DFT results

formula; symmetry; system; expt.; method; remark; E_vac − E_F [eV]
cobalt monoboride; -; thin film exposing the (100) face, thickness t ≈ 8 Å; -; DFT (LDA); -; 4.74
GdC2; I4/mmm; (110) surface, 10.4 Å film; -; DFT (PBEsol); not the ground state; 2.77
WTiN2(10-10) surface; No. 164; thickness t = 9.9 Å; -; DFT (PBE); -; 3.79
HfZr2S6; -; neutral S vacancy (next to 1 Hf and 2 Zr) in a sheet, 27-atom cell; -; DFT (PBE); -; 5.08
L12 AuCu3; Pm-3m; (111) surface, 8.6 Å film; -; DFT (PBE); -; 4.89
Nb3MoS8; Cm; sheet, 1 layer; -; PBE+D3(BJ); -; 5.98
MgCdSe2(11-20) surface; No. 166; thickness t = 5.9 Å; -; DFT (PBEsol); -; 4.61
LiRh2As(1 1 0) surface; No. 225; thickness t = 4.1 Å; -; DFT (LDA); -; 4.45
TiTaSi4; Amm2; (010) surface, 7.1 Å film; -; r2SCAN+SOC; -; 4.72
Hf3S4Se2; -; Br(S) defect (site 3 of 4) in a sheet, 1 of 12 replaced; -; HSE03; doubtful; 4.78
Nb2W2Te3Se5; -; sheet; -; DFT (PBE); doubtful; 5.14
Nb2W3Mo2(1 0 0) surface; No. 12; thickness t = 14.8 Å; -; DFT (PBEsol); -; 3.93
rock-salt LuSe; Fm-3m; (110) surface, 8.0 Å film; -; DFT (PBE); -; 3.34
Mg2AuCd(1 1 0) surface; No. 225; thickness t = 4.7 Å; -; RPBE; -; 3.76
O3-lithium cobaltate(11-20) surface; -; thickness t = 5.7 Å; LiCoO2 (R-3m): work function = 4.36 eV (p-type); DFT (PBE); -; 4.39
ε-iron monosilicide(0 0 1) surface; No. 198; thickness t = 4.4 Å; -; DFT (PBEsol); doubtful; 4.73